{"compound": "GaAlBP3", "space_group": "P3m1", "method": "PBEsol", "elastic modulus C13 [GPa]": 51.51, "elastic modulus C33 [GPa]": 241.7, "elastic modulus C44 [GPa]": 52.24, "Voigt-Reuss-Hill Poisson ratio ν_VRH": 0.247, "Vickers hardness (empirical model) [GPa]": 9.097, "aggregate compressional wave velocity VP [km s⁻¹]": 7.477}
{"compound": "Ti2VSn intermetallic", "space_group": "P4/mmm", "method": "HSE06", "elastic modulus C13 [GPa]": 98.42, "elastic modulus C33 [GPa]": 217.4, "elastic modulus C44 [GPa]": 56.41, "Voigt-Reuss-Hill Poisson ratio ν_VRH": 0.319, "aggregate compressional wave velocity VP [km s⁻¹]": 5.712, "polycrystalline shear wave velocity [km s⁻¹]": 2.943}
{"compound": "ordered PdAl0.5Ga0.5", "space_group": "P4/mmm", "method": "HSE12", "elastic modulus C13 [GPa]": 146.4, "elastic modulus C33 [GPa]": 210.2, "elastic modulus C44 [GPa]": 70.29, "Voigt-Reuss-Hill Poisson ratio ν_VRH": 0.368, "aggregate compressional wave velocity VP [km s⁻¹]": 5.052, "polycrystalline shear wave velocity [km s⁻¹]": 2.309}
{"compound": "GaAlB2N4", "space_group": "R3m", "method": "PBEsol", "elastic modulus C13 [GPa]": 108.0, "elastic modulus C33 [GPa]": 678.2, "elastic modulus C44 [GPa]": 114.8, "Voigt-Reuss-Hill Poisson ratio ν_VRH": 0.272, "Vickers hardness (empirical model) [GPa]": 20.45, "aggregate compressional wave velocity VP [km s⁻¹]": 9.996}
{"compound": "Co3CuAl2 intermetallic", "space_group": "P4mm", "method": "HSE06", "remark": "doubtful: it relaxed to a cell whose proportions differ from the given one's by over 8%", "elastic modulus C13 [GPa]": 91.40, "elastic modulus C33 [GPa]": 175.5, "elastic modulus C44 [GPa]": 95.29, "maximum spin magnetic moment on a single atom [μ_B]": 1.868, "Voigt-Reuss-Hill Poisson ratio ν_VRH": 0.272, "aggregate compressional wave velocity VP [km s⁻¹]": 5.661}
{"compound": "VPd2Pt", "space_group": "P4/mmm", "method": "HISS", "elastic modulus C13 [GPa]": 152.3, "elastic modulus C33 [GPa]": 275.1, "elastic modulus C44 [GPa]": 111.8, "maximum spin magnetic moment on a single atom [μ_B]": 1.917, "Voigt-Reuss-Hill Poisson ratio ν_VRH": 0.317, "aggregate compressional wave velocity VP [km s⁻¹]": 4.828}
{"compound": "Ag2SI4", "space_group": "I4/m", "method": "optB88-vdW", "elastic modulus C13 [GPa]": 10.15, "elastic modulus C33 [GPa]": 32.85, "elastic modulus C44 [GPa]": 5.85, "Voigt-Reuss-Hill Poisson ratio ν_VRH": 0.296, "aggregate compressional wave velocity VP [km s⁻¹]": 2.295, "polycrystalline shear wave velocity [km s⁻¹]": 1.235}
{"compound": "AgTlGeCl6", "space_group": "P312", "method": "PBEsol", "elastic modulus C13 [GPa]": 13.47, "elastic modulus C33 [GPa]": 18.25, "elastic modulus C44 [GPa]": 8.29, "Voigt-Reuss-Hill Poisson ratio ν_VRH": 0.373, "aggregate compressional wave velocity VP [km s⁻¹]": 2.578, "polycrystalline shear wave velocity [km s⁻¹]": 1.159}
{"compound": "Ce2N2Te", "space_group": "P-3m1", "method": "PBEsol", "elastic modulus C13 [GPa]": 62.70, "elastic modulus C33 [GPa]": 167.5, "elastic modulus C44 [GPa]": 65.17, "Voigt-Reuss-Hill Poisson ratio ν_VRH": 0.284, "aggregate compressional wave velocity VP [km s⁻¹]": 4.826, "polycrystalline shear wave velocity [km s⁻¹]": 2.648}
{"compound": "ordered BaS0.25Se0.75", "space_group": "P4/mmm", "method": "r²SCAN", "elastic modulus C13 [GPa]": 14.85, "elastic modulus C33 [GPa]": 90.95, "elastic modulus C44 [GPa]": 16.97, "Voigt-Reuss-Hill Poisson ratio ν_VRH": 0.254, "aggregate compressional wave velocity VP [km s⁻¹]": 3.883, "polycrystalline shear wave velocity [km s⁻¹]": 2.229}
{"compound": "Be2Nb intermetallic", "space_group": "P6/mmm", "method": "PBEsol", "elastic modulus C13 [GPa]": 128.3, "elastic modulus C33 [GPa]": 284.1, "elastic modulus C44 [GPa]": 181.2, "orientationally averaged unscreened plasma frequency [eV]": 4.721, "unscreened plasma energy in the basal plane [eV]": 3.254, "intraband plasma frequency ωp (E ∥ c) [eV]": 6.760}
{"compound": "NbRhIr2 intermetallic", "space_group": "P4/mmm", "method": "HSE06", "elastic modulus C13 [GPa]": 228.9, "elastic modulus C33 [GPa]": 547.4, "elastic modulus C44 [GPa]": 259.6, "Voigt-Reuss-Hill Poisson ratio ν_VRH": 0.233, "aggregate compressional wave velocity VP [km s⁻¹]": 6.115, "polycrystalline shear wave velocity [km s⁻¹]": 3.606}